Computed values

WC run on NaCl-type sodium bromide, under +3.38% shear between [110] and [001] finished: total energy per atom referenced to zero strain = 0.844 meV per atom, shearing stress = 0.303 GPa
r2SCAN meta-GGA run on rhombohedral RbSrCaO6I [R3, rhombohedral] finished: a-axis lattice constant = 6.221 Å, length of lattice vector c = 14.47 Å, mass density = 4.480 g/cm³, mean NN distance = 2.075 Å, shortest I–neighbor distance in the first coordination shell = 1.882 Å, longest I bond length in the first coordination shell = 1.892 Å
r2SCAN+rVV10 run on Ti2CdCl4 [C2/m], at 2 GPa finished: a-axis lattice constant = 16.98 Å, b-axis length = 3.147 Å, length of lattice vector c = 5.775 Å, mass density = 3.766 g/cm³, mean NN distance = 2.546 Å, mean bond length between the Cd site and its 10 nearest neighbours = 3.487 Å
r2SCAN meta-GGA run on rhombohedral MgZr2C [R-3m, rhombohedral] finished: ΔH_f = -0.60 eV per atom
r2SCAN meta-GGA run on orthorhombic V2CSi [Pmn2_1, orthorhombic] finished: density of states within about 0.2 eV of the Fermi energy = 0.476 states/eV per atom
r2SCAN+SOC run on tetragonal YTa2Rh3 [P4/mmm, tetragonal] finished: cell volume per atom = 17.6 Å^3/atom
DFT-LDA run on monoclinic AsTe2 [C2/m, monoclinic] finished: cell volume per atom = 27.4 Å^3/atom
PBEsol+D3(BJ) run on orthorhombic ordered Cd0.25Zn0.75Se0.25Te0.75 [Amm2, orthorhombic] finished: lowest ω_opt(Γ) (< 0 if imaginary) = 34.90 cm^-1
DFT (PBEsol) run on cubic Ca2AgSn [Fm-3m, cubic] finished: ΔH_f = -0.54 eV per atom
PET-MAD-S 1.6+D3(BJ) (machine-learned potential) run on monoclinic Cu2BeSiS3Se [Cm, monoclinic] finished: incompressibility = 89 GPa
SevenNet-l3i5 (machine-learned potential) run on CaMgIn2 [Fm-3m] finished: cell volume per atom = 25.7 Å^3/atom
r2SCAN meta-GGA run on cubic TiVMoCo [F-43m, cubic] finished: cell volume per atom = 13.5 Å^3/atom
DFT (PBEsol) run on orthorhombic bismuth oxyselenide [Immm, orthorhombic], with the lattice vectors of Bi2O2S finished: calculated E_gap = 0.59 eV
vdW-DF3-opt1 run on orthorhombic Ta3Ge4Si2 [C222, orthorhombic] finished: density of states within about 0.2 eV of the Fermi energy = 0.351 states/eV per atom
BEEF-vdW run on Heusler TiFe2Ge (remark: without LO-TO splitting) finished: highest Γ-point phonon frequency = 290 cm^-1
PET-OMat-S (machine-learned potential) run on tetragonal CaZrIr2 [P4/mmm, tetragonal] finished: lowest ω_opt(Γ) (< 0 if imaginary) = 83.39 cm^-1
DFT-LDA run on trigonal HfSn2O6 [P-31m, trigonal] finished: cell volume per atom = 11.8 Å^3/atom
r2SCAN+D3(BJ) run on trigonal ordered Hf0.5Zr0.5SeTe [P-3m1, trigonal], (0001) in-plane biaxial strain of +1%, no out-of-plane cell relaxation finished: mean NN distance = 2.793 Å, shortest Hf–neighbor distance in the first coordination shell = 2.698 Å, longest Hf bond length in the first coordination shell = 2.698 Å
mTASK run on trigonal Mg2Al2S3Te2 [P-3m1, trigonal], (0001) in-plane biaxial strain of -1.6% finished: calculated E_g (direct) = 4.563 eV
DFT-LDA run on Pt3AuAl8 [Pm-3m] finished: ΔH_f = -0.82 eV per atom
HSEsol run on tetragonal Sc2ZrGa [P4/mmm, tetragonal] finished: stiffness matrix element C13 = 69.67 GPa, stiffness matrix element C33 = 113.2 GPa, stiffness matrix element C44 = 89.68 GPa, ν (Hill average) = 0.230, longitudinal sound velocity v_l (polycrystalline) = 5.647 km s⁻¹, polycrystalline shear wave velocity = 3.343 km s⁻¹
HSE06 hybrid DFT run on hexagonal SrNiP [P-6m2, hexagonal], with the lattice vectors of SrPtP finished: calculated E_gap = 0.00 eV
r2SCAN meta-GGA run on hexagonal Au3Ag2In [P-6m2, hexagonal] (remark: without LO-TO splitting) finished: highest Γ-point phonon frequency = 158 cm^-1
r2SCAN meta-GGA run on orthorhombic CaB2C2 [Pnnm, orthorhombic] finished: calculated E_gap = 0.18 eV